{"formula": "adsorbate-free Ir (111) facet", "case": "surface Ir atom (bonded to 9 Ir, and to Cl of the adsorbate; 0.1 Å above the adsorbate-free surface's top heavy atom; one of 2 alike) beside intact adsorbed TiCl4, coverage 0.98 per nm²", "xc": "PBEsol ΔSCF on r2SCAN+rVV10 geometries", "remark": "its lab check passed, but had no case like this", "BE(Ir 4f7/2) relative to the Fermi edge with single-line experimental calibration [eV]": 60.61, "Ir 4f7/2 chemical shift referenced to the substrate's own Ir 4f7/2 line [eV]": -0.20}